{"compound": "Cu3AgAl3", "space_group": "R3", "method": "r²SCAN+SOC", "remark": "doubtful: it includes the strain energy of another functional's geometry", "total energy with respect to the P1 configuration with 50% unlike-atom pairs [meV atom⁻¹]": 10.61}